HSE06 gives Li2SnGeS4 (#8) (-1% biaxial strain parallel to (100)) an average electron effective mass of 0.45 mₑ.
PBEsol gives Th4N2Sb2SO (#21) (lattice fixed to that of Th4N2Bi2SO) (remark: doubtful: the gap is so narrow that the bands may be inverted) an average electron effective mass of 0.21 mₑ.